Calculated properties

| crystal | symmetry | case | functional | remark | result | expt. |
|---|---|---|---|---|---|---|
| isolated H adatom on an unsupported 1T-PtSe2 monolayer | - | - | r2SCAN+rVV10 | such values missed their lab check | (0/+1) thermodynamic transition level above the valence band edge 0.50 eV; (0/+1) thermodynamic transition level below the conduction band edge 1.07 eV; ε(+1/0) vs. vacuum -5.45 eV; (−1/0) thermodynamic transition level above the valence band edge 1.51 eV; (−1/0) thermodynamic transition level below the conduction band edge 0.06 eV; ε(0/-1) vs. vacuum -4.44 eV | - |
| monoclinic InGaZnO4 | P2/m, No. 10 | Sn on the In site next to N on the O site, ordered cation distribution, stable (not metastable) configuration for each charge state | r2SCAN | the pair may not be bound; not checked against measurements | (0/+1) thermodynamic transition level above the valence band edge 0.14 eV; pressure coefficient of the energy separation from the VBM up to the (+1/0) level -19 meV/GPa; d[EC − ε(+1/0)]/dP 39 meV/GPa | - |
| beta-Si3N4 | P63/m | Si on N's site next to a vacancy of N, on the N site with 3 Si neighbours at a mean 1.73 Å and the N site with 3 Si neighbours at a mean 1.74 Å, net spin 0 μB at charge +2 and 1 μB at charge +1, in a metastable form at charge +2 | r2SCAN | this method missed its lab check | (+1/+2) thermodynamic transition level above the valence band edge 0.82 eV; (+1/+2) thermodynamic transition level below the conduction band edge 4.17 eV | - |
| ZrO2 | Pca21 | Mg on Zr's site | r2SCAN with HSE06 band edges | the host's gap may be too narrow; the carriers probably lie mostly on the host's atoms | (−2/0) thermodynamic transition level above the valence band edge 1.29 eV; (−2/0) thermodynamic transition level below the conduction band edge 4.21 eV | - |
| free-standing 2H-WSe2 monolayer with Nb at the W site | - | - | r2SCAN+rVV10 | depends on the cell's size; a carrier spreads over the cell; such values missed their lab check | (−1/0) thermodynamic transition level above the valence band edge 0.45 eV; (−1/0) thermodynamic transition level below the conduction band edge 1.26 eV; ε(0/-1) vs. vacuum -4.90 eV | - |
| 4H-SiC | - | O in an interstitial position, spin-polarized, total moment 1 μB at charge state +1 and 0 μB at charge state 0, not the lowest-energy structure but a metastable one at charge state 0 | DD-r2SCAN | - | (0/+1) thermodynamic transition level above the valence band edge 0.79 eV; (0/+1) thermodynamic transition level below the conduction band edge 2.71 eV | - |
| oxygen interstitial (O_i) in a-In-Ga-Zn-O with In:Ga:Zn = 1:4:1 | - | at a site where it rests at charge 0 as a peroxide ion, with O bonded to Ga at 1.91 Å, Zn at 1.94 Å, and O bonded to Ga at 1.86 Å, In at 2.26 Å | HSE06 | a learned potential made the glass; not checked against measurements, and a related check on crystals missed; one site in one model; includes a lasting rearrangement of the glass | (−2/0) thermodynamic transition level above the valence band edge 1.75 eV | - |
| diamond cubic Si | Fd-3m | Au on Si's site next to Te on Si's site, net spin 1 μB at charge 0 and 0 μB at charge -1 | HSE06 | - | (−1/0) thermodynamic transition level above the valence band edge 0.92 eV; (−1/0) thermodynamic transition level below the conduction band edge 0.22 eV | - |
| zinc-blende BN | - | As on the B site | G0W0 from r2SCAN + r2SCAN relaxation energies | the host's gap may be too narrow; not converged with the cell's size; not checked against measurements | (0/+1) thermodynamic transition level above the valence band edge 4.80 eV | - |
| Cr on Mo's site beside O on S's site in free-standing monolayer 2H-MoS2 | - | - | dielectric-dependent range-separated hybrid r2SCAN | such values missed their lab check | (0/+1) thermodynamic transition level above the valence band edge 0.20 eV; (0/+1) thermodynamic transition level below the conduction band edge 2.55 eV; ε(+1/0) vs. vacuum -6.45 eV; (−1/0) thermodynamic transition level above the valence band edge 1.99 eV; (−1/0) thermodynamic transition level below the conduction band edge 0.76 eV; ε(0/-1) vs. vacuum -4.67 eV | - |
| monoclinic As2Se3 | C2/m, No. 12 | Br on the Se site, Wyckoff position 4i, 3-fold coordinated by As, average bond length 2.62 Å | DD-RSH-CAM | this method missed its lab check | (−1/+1) thermodynamic transition level above the valence band edge 0.80 eV; (−1/+1) thermodynamic transition level below the conduction band edge 0.14 eV | - |
| CuAu-I Ga0.5Al0.5As | - | Cr on the Ga site, alloy with ordered site occupancies | HSE06 | less sure for a partly filled d or f shell; this method missed its lab check | (0/+1) thermodynamic transition level above the valence band edge 0.18 eV; (0/+1) thermodynamic transition level below the conduction band edge 1.66 eV; (−1/0) thermodynamic transition level above the valence band edge 0.80 eV; (−1/0) thermodynamic transition level below the conduction band edge 1.05 eV | - |
| HfZrO4 | P-1 | Br on O's site, an ordered alloy, on the 2i site with 1 Hf + 2 Zr + 1 O neighbours at a mean 2.20 Å | r2SCAN with HSE06 band edges + a polaron self-interaction correction | the host's gap may be too narrow; this method missed its lab check | (0/+1) thermodynamic transition level above the valence band edge 4.60 eV; (0/+1) thermodynamic transition level below the conduction band edge 0.78 eV | - |
| zinc-blende AlP | F-43m, No. 216 | H in an interstitial position | r2SCAN with HSE06 band edges | - | (−1/+1) thermodynamic transition level above the valence band edge 1.40 eV; (−1/+1) thermodynamic transition level below the conduction band edge 0.89 eV | - |
| β-Ga2O3 | C2/m, No. 12 | Hg on the Ga site, energetically preferred configuration in each charge state | DD-r2SCAN | not checked against measurements | (−1/0) thermodynamic transition level above the valence band edge 2.27 eV; pressure coefficient of the energy separation from the VBM up to the (0/-1) level 16 meV/GPa; d[EC − ε(0/-1)]/dP 29 meV/GPa | - |
| an adatom of P on free-standing monolayer 2H-MoTe2 | - | - | r2SCAN+rVV10 | such values missed their lab check | (+1/+2) thermodynamic transition level above the valence band edge -0.42 eV; (+1/+2) thermodynamic transition level below the conduction band edge 1.59 eV; ε(+2/+1) vs. vacuum -5.50 eV; (0/+1) thermodynamic transition level above the valence band edge 0.00 eV; (0/+1) thermodynamic transition level below the conduction band edge 1.18 eV; ε(+1/0) vs. vacuum -5.08 eV | - |
| B4C | Cm | Sn on C's site, on the 2a site with 6 B neighbours at a mean 1.74 Å | HSE06 | a charge may not be stable; the host's gap may be too narrow | (0/+1) thermodynamic transition level above the valence band edge 0.11 eV; (0/+1) thermodynamic transition level below the conduction band edge 3.68 eV; (−2/0) thermodynamic transition level above the valence band edge 3.54 eV; (−2/0) thermodynamic transition level below the conduction band edge 0.26 eV | - |
| alpha-quartz SiO2 | P3221 | As on Si's site next to a vacancy of O, net spin 1 μB at charge +2 and 0 μB at charge +1, in a metastable form at charge +2 | r2SCAN | one charge would lose its carrier to a band; this method missed its lab check | (+1/+2) thermodynamic transition level above the valence band edge -0.35 eV; (+1/+2) thermodynamic transition level below the conduction band edge 6.95 eV | - |
| 1T-HfS2 | - | Al on the Hf site | HSE06 | a lower state may be missing; not checked against measurements | (−1/+1) thermodynamic transition level above the valence band edge 0.18 eV; (−1/+1) thermodynamic transition level below the conduction band edge 1.66 eV | - |
| free-standing monolayer phosphorene with an Ag adatom | - | - | dielectric-dependent range-separated hybrid r2SCAN | depends on the cell's size; such values missed their lab check | (−1/0) thermodynamic transition level above the valence band edge 2.04 eV; (−1/0) thermodynamic transition level below the conduction band edge 0.11 eV; ε(0/-1) vs. vacuum -3.72 eV | - |
| zinc-blende GaAs | - | Ti on the Ga site, energetically preferred configuration in each charge state | HSE06 | - | (−1/0) thermodynamic transition level above the valence band edge 1.15 eV; pressure coefficient of the energy separation from the VBM up to the (0/-1) level 12 meV/GPa; d[EC − ε(0/-1)]/dP 105 meV/GPa | GaAs (F-43m): defect level above the valence band = 1.29 eV (for Ti, acceptor (-/0), substitutional on cation site) |
| wurtzite GaN | P63mc | B on Ga's site next to a vacancy of Ga, net spin 2 μB at charge -1 and 1 μB at charge -2 | HISS | this method missed its lab check | (−2/−1) thermodynamic transition level above the valence band edge 2.28 eV; (−2/−1) thermodynamic transition level below the conduction band edge 1.78 eV | - |
| cubic ordered In0.75Al0.25As | P-43m, No. 215 | Ru on the Al site, alloy with ordered site occupancies | HSE06 | spin-orbit coupling matters here, and is left out; less sure for a partly filled d or f shell | (0/+1) thermodynamic transition level above the valence band edge 0.74 eV; (0/+1) thermodynamic transition level below the conduction band edge 0.30 eV | - |
| wurtzite ZnO | P63mc | Mo on Zn's site, in its lowest form at each charge | DD-r2SCAN | not checked against measurements | (+2/+3) thermodynamic transition level above the valence band edge 1.24 eV; pressure coefficient of the energy separation from the VBM up to the (+3/+2) level -36 meV/GPa; d[EC − ε(+3/+2)]/dP 52 meV/GPa | - |